Simulation summary

Calculations on a neutral O vacancy (1-fold site) in Na2TiGeO5 [P4/nmm] (36-atom cell) with HSE06 yield a mean outward shift of the defect site's first shell of neighbours of 0.215 Å and a largest shift of a host atom of 0.215 Å.

Calculations on a freestanding sheet of Ti<sub>3</sub>Se<sub>2</sub> [No. 139] (1-layer) with rVV10 yield a cleavage energy of 0.50 J/m2.

Calculations on a neutral oxygen vacancy defect (VO) (site 2 of 4) in CaNbSi<sub>2</sub>O<sub>7</sub> [No. 5] (33 atoms per supercell, pure elements as reference) with PBEsol yield a formation energy of 5.16 eV.

Calculations on Hf<sub>2</sub>Au<sub>8</sub>Zn [No. 12] with r²SCAN+SOC yield a density of states within about 0.4 eV of the Fermi level of 0.295 states/eV per atom.

Calculations on neutral interstitial argon (Ar<sub>i</sub>) in Sr<sub>2</sub>HgGe [No. 225] (32 atoms per supercell, pure elements as reference) with PET-MAD-S 1.6 (machine-learned potential) (remark: doubtful) yield a formation energy of 3.52 eV.

Calculations on a bismuth atom occupying a selenium lattice site (BiSe) in Hf<sub>2</sub>N<sub>2</sub>Se [No. 71] (1/5 substitution) with PBEsol yield a net spin moment of the cell of 1 μB and a largest spin moment on one atom of 0.297 μB.

Calculations on InGa<sub>2</sub>AlAs<sub>4</sub> [No. 38] with HSE06 yield a calculated widest gap near the Fermi level of 1.224 eV and a calculated gap between filled and empty levels of 1.224 eV.

Calculations on a bismuth atom occupying a tellurium lattice site (BiTe) in Au<sub>3</sub>NbTe<sub>4</sub> [No. 215] (1/16 substitution) with r2SCAN yield a lattice constant a of 6.283 Å, a mean distance from the doped site to its 4 nearest neighbours of 2.793 Å and a change in volume per atom of 0.147 %.

Calculations on the (100) surface of LaCoGe3 [I4mm] (4.3 Å film) with PBEsol+DMFT yield a calculated band gap of 0.00 eV. In experiments on bulk LaCoGe3 (I4mm), the band gap is 0 eV (a metal, no gap).

With HSE06, we obtain for neutral interstitial carbon (C<sub>i</sub>) in BaCaMgZn [No. 216] (32-atom host supercell) a density of states within about 0.4 eV of the Fermi level of 0.705 states/eV per atom.

With MACE-MPA-0 (machine-learned potential), we obtain for MgY<sub>2</sub>Au (110) [No. 123] (film 12.9 angstroms in thickness) a surface energy of 0.86 J/m2.

Calculations on a neutral Hf vacancy (6-fold site) in Hf3Co3Ga [Cmcm] (42-atom cell) with vdW-DF2 yield a density of states within about 0.4 eV of the Fermi level of 0.834 states/eV per atom.